Computed values

| formula | space group | system | method | remark | theoretical electronic band gap [eV] |
|---|---|---|---|---|---|
| In5AlN6 | R3 | (0001) in-plane biaxial strain of -3.6% | DFT-PBE | doubtful: the gap is so narrow that the bands may be crossed or inverted | 0.1 |